DFT results

When a neutral missing calcium atom (next to 1 Al, 6 Ca and 7 Mg) in Ca6Mg5Al (C2/m) (24 atoms per supercell) is calculated with PBEsol, the electronic density of states near the Fermi level (within about 0.4 eV) is 0.779 states/eV per atom.
We ran r²SCAN+rVV10+SOC on CeNi2Al3 (P6/mmm) and found that its electronic density of states near the Fermi level (within about 0.4 eV) is 1.194 states/eV per atom.